{"formula": "monoclinic Rb3Sc2HfTe6", "sg": "C2/m, no. 12", "xc": "r²SCAN+rVV10", "average Bader volume per Rb atom [Å³]": 28.8, "average Bader volume per Sc atom [Å³]": 12.3, "average Bader volume per Hf atom [Å³]": 15.7, "average Bader volume per Te atom [Å³]": 44.9}
{"formula": "monoclinic Cs2CrCl4F2", "sg": "C2/m, no. 12", "xc": "r²SCAN+U+rVV10", "average Bader volume per Cs atom [Å³]": 34.9, "average Bader volume per Cr atom [Å³]": 7.6, "average Bader volume per Cl atom [Å³]": 29.5, "average Bader volume per F atom [Å³]": 16.1}
{"formula": "(ClF2)(AsF6)", "sg": "C2/c", "xc": "r²SCAN+rVV10", "average Bader volume per As atom [Å³]": 5.0, "average Bader volume per Cl atom [Å³]": 14.3, "average Bader volume per F atom [Å³]": 14.4}
{"formula": "Ba6P2NF3", "sg": "C2/m", "xc": "r²SCAN+rVV10", "average Bader volume per Ba atom [Å³]": 28.9, "average Bader volume per P atom [Å³]": 41.7, "average Bader volume per N atom [Å³]": 21.4, "average Bader volume per F atom [Å³]": 18.1}